Simulation summary

| Formula | Symmetry | Functional | Volume per atom [Å³/atom] |
|---|---|---|---|
| Lu$_6$Co$_2$In | Immm, #71 | r2SCAN meta-GGA | 23.2 |